Computed values

## freestanding anatase-phase (I41/amd) TiO2 nanosheet with (101) faces and 6 cation layers, 2×1 cell, bare, 1 Mg on Ti sites and 1 O vacancy per 39 Å² cell, dopants in the outermost cation layer
one-shot HSE06 on r2SCAN+rVV10 orbitals and geometries results
remark: the same calculation in r2SCAN+rVV10 missed its lab check
Mg segregation energy relative to the central layer of the film, negative for favorable segregation: -0.595 eV per Mg